Pd2Au4In3, (001)-oriented film, approximately 8 Å thick, indexed in the unit cell of the ordered structure
functional: r2SCAN meta-GGA
work function Φ: 4.64 eV

Mg4In3 (space group Immm, no. 71), (1 1 0) surface plane, 7.8 Å thick
functional: GGA-PBEsol
work function Φ: 3.91 eV

LaNi2Zn5, (010) film, about 7 Å thick (on the ordered crystal's own axes)
functional: optB88-vdW
work function Φ: 4.02 eV

W7Ag (space group Cmmm, no. 65), (1 0 0) surface plane, 7.9 Å thick
functional: r²SCAN+SOC
work function Φ: 4.22 eV